We ran MS0 on Mg2Pb2S5Sn (space group R3m) and found that its harmonic mean of the directional hole effective masses is 0.304 m₀.
We ran DFT-LDA on Ag2BaS3SeSi (space group P1) and found that its harmonic mean of the directional hole effective masses is 0.407 m₀.
We ran r2SCAN meta-GGA on CsPbBiF6 (space group P312) (remark: doubtful) and found that its harmonic mean of the directional hole effective masses is 2.696 m₀.
When FeBiTe (space group P21/c) is calculated with LAK, the harmonic mean of the directional hole effective masses is 0.563 m₀.
When Ga2In2S2SeTe (space group Cm) is calculated with rVV10 (remark: doubtful: the gap is so narrow that the bands may be inverted), the harmonic mean of the directional hole effective masses is 0.163 m₀.
We ran r2SCAN meta-GGA on Pb3HgSeTe3 (space group Amm2) and found that its harmonic mean of the directional hole effective masses is 0.160 m₀.
We ran DFT (PBEsol) on Sn2F3Br (space group Cmcm) and found that its harmonic mean of the directional hole effective masses is 0.730 m₀.
We ran r2SCAN meta-GGA on Cd2Pb2S3Te (space group R3m) and found that its harmonic mean of the directional hole effective masses is 0.385 m₀.
When LaLi2NaP2 (space group P-3m1) is calculated with DFT-LDA, the harmonic mean of the directional hole effective masses is 0.474 m₀, the G_VRH is 47.95 GPa, the Young's modulus E in the Hill approximation is 113.2 GPa, the elastic stiffness c11 is 131.8 GPa and the elastic stiffness c12 is 28.30 GPa.
When BiNaSeTe (space group R3m) is calculated with mBEEF (remark: doubtful), the harmonic mean of the directional hole effective masses is 0.671 m₀.
When CdMg2Se4Zn (space group Amm2) is calculated with r²SCAN+D3(BJ), the harmonic mean of the directional hole effective masses is 0.472 m₀.
We ran DFT-LDA on K2HgSe2 (space group I4/mmm) and found that its harmonic mean of the directional hole effective masses is 0.908 m₀.
When Br6Ga2Pb (space group R3) is calculated with rVV10, the harmonic mean of the directional hole effective masses is 1.132 m₀, the G_VRH is 5.85 GPa, the Young's modulus E in the Hill approximation is 15.22 GPa, the elastic stiffness c11 is 23.82 GPa and the elastic stiffness c12 is 8.87 GPa.
When B2Ba2CaS5Se (space group Cm) is calculated with DFT (PBEsol), the harmonic mean of the directional hole effective masses is 0.719 m₀, the G_VRH is 17.08 GPa, the Young's modulus E in the Hill approximation is 45.18 GPa, the highest Γ-point phonon frequency of the simulation cell is 853.0 cm^-1, the ΔH_mix relative to Ba2CaB2S6 (C2/m) and Ba2CaB2Se6 (C2/m) is 0.035 meV per atom and the ν_VRH is 0.323.
We ran r²SCAN+rVV10 on CoC2N2SeS (space group Cm) (remark: doubtful) and found that its harmonic mean of the directional hole effective masses is 0.769 m₀.
We ran DFT (PBEsol) on Mg4ZnO5 (space group R-3m) and found that its harmonic mean of the directional hole effective masses is 1.177 m₀, its G_VRH is 106.3 GPa, its Young's modulus E in the Hill approximation is 262.0 GPa, its elastic stiffness c11 is 323.2 GPa and its elastic stiffness c12 is 88.22 GPa.
When AgBr4CoCu (space group I-4) is calculated with PBEsol+U, the harmonic mean of the directional hole effective masses is 0.971 m₀ and the maximum site-projected spin moment is 2.579 μB.
When As2HfRh2Zr (space group R3m) is calculated with LAK, the harmonic mean of the directional hole effective masses is 0.289 m₀.
We ran r²SCAN+D4 on KNa2CaH5 (space group Immm) (remark: doubtful) and found that its harmonic mean of the directional hole effective masses is 1.536 m₀.
We ran DFT-LDA on Cl4HgPbTl2 (space group C2/m) and found that its harmonic mean of the directional hole effective masses is 0.405 m₀.
When Br6Rb2S (space group Fm-3m) is calculated with DFT (PBEsol) (remark: doubtful), the harmonic mean of the directional hole effective masses is 0.973 m₀.
We ran HLE17 on AlIrLiTa (space group F-43m) (remark: doubtful: the gap is so narrow that the bands may be inverted) and found that its harmonic mean of the directional hole effective masses is 0.252 m₀.
When tricalcium tungstate (space group C2/m) is calculated with DFT-LDA (remark: doubtful), the harmonic mean of the directional hole effective masses is 4.309 m₀.
We ran AM05 on BaO3PbSn (space group Cc) and found that its harmonic mean of the directional hole effective masses is 0.645 m₀ and its ΔH_mix relative to BaSn2O3 (C2/c) and BaPb2O3 (C2/c) is -8.324 meV per atom.
When Mg4O8SiTi (space group F-43m) is calculated with DFT (PBEsol), the harmonic mean of the directional hole effective masses is 2.160 m₀, the G_VRH is 94.37 GPa, the Young's modulus E in the Hill approximation is 239.1 GPa, the highest Γ-point phonon frequency of the simulation cell is 802.5 cm^-1, the ΔH_mix relative to Mg2SiO4 (Fd-3m) and Mg2TiO4 (Fd-3m) is 11.92 meV per atom and the ν_VRH is 0.267.
When Ba2FeSbO6 (space group Fm-3m) is calculated with r2SCAN meta-GGA (remark: not the ground state; doubtful), the harmonic mean of the directional hole effective masses is 0.674 m₀.
When Sr4CaO5 (space group I4/m) is calculated with HSE06 hybrid DFT, the harmonic mean of the directional hole effective masses is 0.867 m₀, the G_VRH is 62.02 GPa, the Young's modulus E in the Hill approximation is 153.0 GPa, the elastic stiffness c11 is 180.6 GPa, the elastic stiffness c12 is 54.62 GPa and the elastic stiffness c13 is 52.66 GPa.
When CAsO3 (space group R-3m) is calculated with r²SCAN+D3(BJ), the harmonic mean of the directional hole effective masses is 0.698 m₀.
When F7InSc2 (space group Cmmm) is calculated with SG4, the harmonic mean of the directional hole effective masses is 3.016 m₀.
When AlCl5Cs2 (space group P4/mmm) is calculated with PBEsol+D3(BJ) (remark: doubtful), the harmonic mean of the directional hole effective masses is 1.317 m₀.
When Cu2Lu2S3Se3Sr2 (space group Cm) is calculated with r2SCAN meta-GGA, the harmonic mean of the directional hole effective masses is 0.588 m₀, the highest Γ-point phonon frequency of the simulation cell is 286.8 cm^-1 and the ΔH_mix relative to SrLuCuSe3 (Cmcm) and SrLuCuS3 (Cmcm) is 3.621 meV per atom.
We ran r2SCAN meta-GGA on Al2As2InP (space group Pm) and found that its harmonic mean of the directional hole effective masses is 0.252 m₀.